DFT results

[LDA] chalcopyrite AgInS2 in I-42d, Rh substituting for Ag, 25% Rh: calculated electronic gap between occupied and empty levels = 0.000 eV
[MS0] In4PAsSb2 in P-4m2, neutral P vacancy, 32-atom cell: calculated electronic gap between occupied and empty levels = 0.000 eV
[GW (G0W0@r2SCAN)] BaH2I2O7 in C2/c, As substituting for O (site 4 of 4), 1 in 14: calculated electronic gap between occupied and empty levels = 2.010 eV
[PBEsol] In3Ga2Al2Sb7 in Cm, monoclinic: calculated electronic gap between occupied and empty levels = 0.000 eV